1. 4H-SiC (space group P63mc), Al on Si's site next to Sc on Si's site, 4H polytype, charge -1, spin 1/2, on the hexagonal site of Si and the quasi-cubic site of Si, about Cs symmetry, nucleus: Si with 4 C at 1.87 to 1.89 Å, 4.5 Å from the atom with the most spin, mean of 2 alike: HSE06 (remark: the isotropic part lacks core polarization) weakest principal silicon-29 hyperfine coupling -4.90 MHz, ²⁹Si principal hyperfine coupling constant (intermediate in magnitude) -5.18 MHz, ²⁹Si HF tensor principal value Aii (largest in magnitude) -11.3 MHz
2. (101) surface of α-cristobalite SiO2 with 4.9 Q³ silanols/nm², loss peak (mostly the O-H stretch of OH bonded to Ru and Si) in the infrared difference spectrum (after less before, reacting groups only, field normal to the surface, 20 cm-1 line width) of the step O-Ru(C5H5)* + H2O → O-Ru(OH)* + CpH (earlier: RuCp2 binds at O-H and loses Cp as CpH), 1.6 nm² surface cell: r2SCAN+rVV10 (remark: such values missed their lab check in r2SCAN+rVV10; the product may have lower forms) wave number (harmonic) 3784 cm^-1
3. wurtzite ZnO, H–In defect pair (H_i–In_Zn), total magnetic moment 1 μB for q = +1 and 0 μB for q = 0, metastable configuration at q = +1: HSE06 (remark: one charge is never the lowest (negative U); the pair isn't bound at some charges) (+/0) donor level above the valence band 1.25 eV, (+/0) donor level below the conduction band 1.29 eV
4. Si3Ge (P-4m2) doped with thallium to 7.5×10²⁰ cm⁻³ (2.08% of the silicon sites), chemically ordered alloy, supercell of neutral dopants, mm2 dopant site with 2 Si and 2 Ge nearest neighbors, lattice constants from undoped r2SCAN, SOC not included: LAK on r2SCAN geometries (remark: not checked against measurements; another form is close in energy, and other methods may prefer it) free-hole-to-acceptor ratio p/NA 1
5. ferroelectric o-phase (Pca21) HfO2 (111) layer between two grounded Ru (0001) contacts, 6 cation planes thick, hcp Ru strained to fit the film, abrupt single-domain model, polarization counted from cubic fluorite, with 1 O added for each outermost cation at its top interface, at the bottom electrode: PBEsol with a finer k-mesh on r2SCAN+rVV10 geometries (remark: the same calculation in r2SCAN+rVV10 missed its lab check; includes any change in the interface's bonding) ΔΦB for electrons (P away from electrode − P toward electrode) -0.13 eV
6. a single Mn adatom at a close-packed step of Rh(100): transition-state theory on PBEsol (remark: the same calculation in r2SCAN+rVV10 missed its lab check on barriers) on-terrace surface-diffusion hopping rate per path at 25 °C 1.9 s⁻¹, on-terrace surface-diffusion hopping rate per path at 100 °C 560 s⁻¹, on-terrace surface-diffusion hopping rate per path at 250 °C 360000 s⁻¹, on-terrace surface-diffusion hopping rate per path at 400 °C 1.3e+07 s⁻¹
7. β-phase Si3N4(0001) at coverages of 6.0 NH2 nm⁻² and 6.0 NH nm⁻², reaction N-H* + Ga(NMe2)3 → N-Ga(NMe2)2* + HNMe2 (first ligand exchange), cell area 1.50 nm²: RPBE//r2SCAN+rVV10 (remark: not checked against measurements) E(pre-reaction complex) − E(surface) − E(gas-phase reactant) 0.49 eV, E_rxn (non-interacting reactants to non-interacting products) 0.12 eV, energy of the separated products relative to the separated reactants for the best site identified 0.28 eV, energy of the adsorbed products relative to the separated reactants, prior to desorption 0.09 eV, energy change on desorption of the product molecule (adsorbed → gas) 0.02 eV
8. indium zinc oxide (amorphous, 5 In per 1 Zn), O atom (bonded to 2 In and 1 Zn; 2.98 Å from the defect) at interstitial H (charge +1; as a hydroxyl; nearest metals In at 2.5 Å, In at 2.6 Å, In at 2.7 Å, In at 2.8 Å and In at 3.2 Å): HSE06 on r2SCAN geometries (remark: such values missed their lab check; a learned potential made the glass) C_Q(¹⁷O) 6.59 MHz
9. adsorbate-free Cu (111) facet, Cl atom (in AlCl2; bonded to Al, and to Cu of the surface) of the adsorbed product of the step AlCl3 → AlCl2* + Cl*, coverage = 1.14/nm2: r2SCAN ΔSCF on r2SCAN+rVV10 geometries (remark: its lab check passed, but had no case like this; the product may have lower forms) binding energy of the Cl 2p3/2 photoemission line (zero at the Fermi level, calibrated using one measured line) 198.51 eV
10. reactant complex of the gas-phase abstraction Mo((CH3)3CN)2(N(CH3)2)2 + CH3 → Mo((CH3)3CN)2(CH3NCH2)(N(CH3)2) + CH4, S = 1/2: PW6B95-D3(BJ)//ωB97X-D3(BJ) (remark: not checked against measurements) enthalpy relative to the separated reactants at 298 K -9.9 kJ mol⁻¹
11. MIM capacitor of t-phase (P42/nmc) ZrO2 (100) with its Ta-terminated TaN(111) top and bottom electrodes shorted, 8-cation-layer film on the polar-phase lattice, indexed pseudocubically, 4-fold axis in the plane parallel to the polar phase's long axis, rock-salt TaN coherently strained to the film, sharp interfaces, monodomain: r2SCAN+rVV10 (remark: not checked against measurements; an electrode reconstructed) through-thickness electric field in the film (absolute value) 1.2 MV/cm
12. polar o-phase (Pca21) HfO2 (100) film with 6 layers of metal ions and vacuum on both sides, polar axis ∥ c, uncapped, 1×2 cell, Hf-site Mg doping in the first subsurface cation plane, 1 Mg and 1 O vacancy per 51 Å²: one-shot HSE06 on r2SCAN+rVV10 orbitals and geometries (remark: not checked against measurements; the k-mesh can miss a band edge) ionisation potential of the dopant-side surface 8.67 eV, ionization energy at the surface far from the dopants 8.45 eV, electron affinity (E_vac − EC), near-dopant face 3.10 eV, E_vac − E_CBM at the far surface 2.88 eV, calculated electronic band gap (counting any surface states) 5.57 eV
13. the reaction MoNBr3* → MoBr3* + N* on Mo/N-terminated β-Mo2N(001): harmonic transition-state theory on r2SCAN+rVV10//rev-vdW-DF2 (remark: the same calculation in rev-vdW-DF2 missed its lab check on barriers; the barrier may be far too high, as the path may not begin at the reactant's lowest pose; a reactant or product has no intact minimum; further bonds break past the saddle) log10 of the forward rate constant in s⁻¹ at 200 °C -1.0, log10 of the forward rate constant in s⁻¹ at 300 °C 1.4, log10 of the forward rate constant in s⁻¹ at 400 °C 3.1
14. MgO (space group Fm-3m), Hf at the Mg position, charge +1, spin 1/2, about D4h symmetry, nucleus: O with 1 Hf at 2.08 Å and 5 Mg at 2.14 to 2.17 Å, 2.08 Å from the atom with the most spin, mean of 2 alike: r2SCAN on HSE06 geometries nuclear quadrupole coupling constant of ¹⁷O 0.79 MHz, atomic spin population (Voronoi partitioning) 0.005 electrons
15. NbSi2 (space group P6_222), migration of the C interstitial, rate-limiting transition state for 3D diffusion, C with 2 Si and 1 Nb neighbors: r2SCAN Bader charge on C -2.15 e, Bader atomic volume of carbon 12.1 Å3
16. polar orthorhombic (Pca21) HfO2 with Al on 3.12% of the cation sites and V on 3.12% of the cation sites, stress-free, one quasi-random Hf30AlVO64 cell, uniform polarization reversal with the polar and spacer layers swapping roles: r2SCAN+rVV10 volume per cation site at the transition state 34.69 Å3, calculated electronic band gap (at the transition state) 2.30 eV
17. bilayer of a-HfO2 on top of a-InGaZn4O7, O atom (bonded to 1 H at 0.98 Å, 2 Zn at 1.96 to 2.05 Å and 1 Hf at 2.31 Å; bonded to the added H; 0.8 Å into the amorphous InGaZn4O7 from the interface) at an O vacancy with added 2 H (charge +4; 0.5 Å into the amorphous InGaZn4O7 from the interface) in a stack: r2SCAN ΔSCF on HSE06 geometries (remark: atoms' shifts narrowly missed their lab check; one small model of the interface; includes a wider rearrangement of the stack; an unsure alignment; atoms move off their sites; the passivant doesn't stay bonded at the defect; the defect has rebonded away from its first site) O 1s BE shift (reference: mean peak position inside the amorphous InGaZn4O7, defect absent) 2.20 eV
18. indium gallium oxide (amorphous, 2 In per 1 Ga), In atom (bonded to 5 O; 2.98 Å from the defect) at an O vacancy holding two H (charge +2; as one H on metal and a hydroxyl; the missing O was bonded to 1 In and 2 Ga; nearest metals Ga at 2.0 Å, Ga at 2.1 Å, In at 2.4 Å, In at 3.0 Å and Ga at 3.7 Å): LAK on r2SCAN geometries (remark: such values missed their lab check, which had only other elements; a learned potential made the glass) nuclear quadrupole interaction constant C_Q(¹¹⁵In) -253 MHz
19. fluorinated (-111)-oriented slab of monoclinic ZrO2 with 18.0 × 10¹⁴ fluorine atoms per cm², reaction ZrBr3* + F* → Zr vacancy + ZrFBr3(g) at a top Zr atom (originally bonded to 6 F; already out on the surface, 6.4 Å from its lattice site), rebuilt surface, 1.33 nm² simulation cell: rev-vdW-DF2//r2SCAN+rVV10 (remark: not checked against measurements; the surface has many rebuilt forms, and lower ones may exist; the surface is metastable, as it has a lower form) energy to desorb the etch product 2.09 eV
20. interstitial O near the interface of amorphous Al2O3 on amorphous InGaZn4O7, 6.4 Å into the amorphous InGaZn4O7 from interface 2, bonded to 3 In at charge 0, bonded to 3 In at charge -2: HSE06 (remark: one site in one model; includes a wider rearrangement of the stack; the defect moves or rebonds away from this site; not converged with the cell's size; its depth differs with its charge; this method missed its lab check) U_eff (q = -1) -0.74 eV
21. monoclinic HfO2 (space group P2_1/c), S at the O position, defect charge +4, O site with CN = 3, host d(O–Hf) = 2.04–2.14 Å: r2SCAN (remark: such values missed their lab check; metastable, as the same atoms form a lower defect) O 1s BE shift vs. defect-free bulk in the initial-state approximation (single atom 2.8 Å from the defect centre, higher-valued of 2 environments at this distance) 0.96 eV, O 1s binding energy shift relative to defect-free bulk in the initial-state approximation (single atom 2.9 Å from the defect centre) 1.05 eV, O 1s binding energy shift relative to defect-free bulk in the initial-state approximation (single atom 3.1 Å from the defect centre) 0.87 eV, O 1s binding energy shift relative to defect-free bulk in the initial-state approximation (single atom 3.6 Å from the defect centre) 0.83 eV, O 1s binding energy shift relative to defect-free bulk in the initial-state approximation (single atom 3.7 Å from the defect centre) 0.79 eV, O 1s binding energy shift relative to defect-free bulk in the initial-state approximation (single atom 4.1 Å from the defect centre) 1.07 eV
22. alpha-Al2O3 (space group R-3c), O–Ga defect pair (O_i–Ga_Al), q = +1, point group C1: r2SCAN bond length r(O–O) in the defect center 1.351 angstrom, net μ_spin 1 μB
23. Ni(dmap)2 adsorbed on Al-terminated NiAl(100), dmap: 1-dimethylamino-2-propoxide: rev-vdW-DF2 (remark: a bond is so stretched that an adsorbate may be little more than its pieces) minimum adsorbate–surface Ni–Al distance 2.31 angstrom, shortest bond from adsorbate Ni to surface Ni 2.66 angstrom, minimum adsorbate–surface O–Al distance 1.79 angstrom, minimum adsorbate–surface N–Al distance 2.22 angstrom, C–C bond distance in the adsorbate 1.53 angstrom, longest carbon-oxygen bond length in the adsorbate 1.44 angstrom
24. gaseous SiCl4, name: silicon tetrachloride: binary-encounter-Bethe (BEB) theory on G0W0 levels//ωB97X-D3(BJ) (remark: not checked against measurements) electron energy E_max at peak ionization cross section 70 eV
25. indium gallium oxide (amorphous, 3 In per 1 Ga), In atom (bonded to 6 O at 2.07 to 2.36 Å), sample 8, generated by quenching, no defect introduced: LAK on r2SCAN geometries (remark: such values missed their lab check, which had only other elements; a learned potential made the glass) nuclear quadrupole interaction constant C_Q(¹¹⁵In) 246 MHz
26. perovskite BaZrO3 with 2 Sn for Zr in 8 formula units, one quasi-random cell, stress-free, space group P4/mmm: r2SCAN+rVV10 (remark: not checked against measurements; its symmetry isn't settled) mean distance between barium and its coordinating neighbours 2.953 angstrom, shortest Ba–ligand distance 2.931 angstrom, Ba effective coordination number 12.0, maximum displacement of barium atoms from their ideal sites 0.02 angstrom, mean distance between tin and its coordinating neighbours 2.075 angstrom, shortest Sn–ligand distance 2.067 angstrom
27. cubic BAs (space group F-43m), interstitial Ar: HSE06 nearest-neighbor Ar-B distance (charge state +1) 1.87 angstrom, nearest-neighbor Ar-B distance (charge state 0) 1.83 angstrom
28. amorphous In-Zn oxide (In:Zn = 2:1), O atom (bonded to 3 In and 1 Zn; 2.82 Å from the defect) at interstitial H (charge -1; as H on metal; nearest metals In at 1.8 Å, In at 1.8 Å, In at 3.2 Å, In at 3.5 Å and In at 3.6 Å): r2SCAN (remark: not checked against measurements; a learned potential made the glass; usually not the lowest form at this charge; includes a lasting rearrangement of the glass; without the cell's charged background, about 0.2 eV higher per unit of positive charge; with the core hole its sign may differ) initial-state O 1s core-level shift (CLS) from the mean O binding energy in the defect-free film -0.11 eV, initial-state contribution to the O 1s binding energy shift, referenced to the same atom with no defect present 0.00 eV
29. zinc blende BN, B self-interstitial, spin state with total moment 1 μB for defect charge 0 and 0 μB for defect charge -1: r2SCAN (remark: such energies were too low in their lab check) vertical emission energy for radiative electron capture at charge state 0 0.56 eV, Franck-Condon photoionization energy for electron release from charge -1 1.54 eV, vertical emission energy for radiative capture of a hole by the defect in charge state -1 3.46 eV, vertical optical ionization energy, hole to the valence band, initial charge state 0 4.44 eV
30. protonolysis reaction GaF3(g) + CH3CH2OH(g) → Ga(CH3CH2O)F2(g) + HF(g): collision-limit rate theory on ωB97M-V//ωB97X-D3(BJ) (remark: this method missed its lab check on rates; no saddle was found, and the real rate may be far lower; the pair may be trapped as a complex) common logarithm of an upper bound on the high-pressure-limit reaction probability per collision at 100 °C -2.6, common logarithm of an upper bound on the high-pressure-limit reaction probability per collision at 200 °C -2.2, common logarithm of an upper bound on the high-pressure-limit reaction probability per collision at 300 °C -2.0, common logarithm of an upper bound on the high-pressure-limit reaction probability per collision at 400 °C -1.8
31. bare Ru(0001), ordered monolayer of the carboxylic acid C19H38O2 (R-COOH → RCOO* + ½ H2, R = octadecyl), 4.54 molecules per nm², 2 per cell: r2SCAN+rVV10 on rev-vdW-DF2 geometries (remark: this kind of calculation missed its lab check; such changes were mostly too negative) coating-induced work function change -1.65 eV
32. sulfur at the coincidence-lattice interface between the (001) faces of W and TiN, one solute atom per 0.80 nm², with TiN strained -0.2% and -0.2% to fit a 8:9 surface-cell match at 45° rotation: r2SCAN (remark: not checked against measurements; an idealized interface, with no sites tried inside the TiN) solute free-surface segregation energy, TiN fracture surface vs bulk W substitutional site (negative if favourable) -3.75 eV